First-principles data

Formula, Space group, Case, Theory, Remark, Result
SnSr₂Ba₂S₅, Cm, -, HSE06, doubtful, optical reflectivity at a wavelength of 589 nm 26.29 %; optical extinction coefficient at a wavelength of 589 nm 0.065
Cu₂GeS₃, Imm2, "In_Ge defect, 1 in 5", GGA-PBEsol, -, DOS near E_F (about ±0.4 eV) 0.236 states/eV per atom
Ga₉Ag₂Mg₃, Immm, -, r²SCAN, -, lattice parameter along the a axis 4.327 Å; unit-cell parameter b 9.623 Å; c-axis lattice parameter 12.12 Å
BiBa₂, I4/mmm, "Vac_Bi⁰ defect, 30-atom cell", GGA-PBEsol, -, DOS near E_F (about ±0.4 eV) 0.909 states/eV per atom
Ag₇Pd₂, P3̄1m, "(101̄0) facet, 17.0 Å film", LDA, -, electron work function 4.49 eV
Cd2Hg3S3Se2, Imm2, -, r2SCAN+D3(BJ)-ATM, doubtful: the gap is so narrow that the bands may be inverted, electron band mass 0.03 m₀
Y2Ni4ZnAs3, P-4m2, "neutral Ni vacancy (site 3 of 3), 30-atom cell", LDA, -, DOS near E_F (about ±0.4 eV) 0.601 states/eV per atom
In₂Au₃Pd₃, Pmmm, -, r²SCAN, -, DOS near E_F (about ±0.4 eV) 0.315 states/eV per atom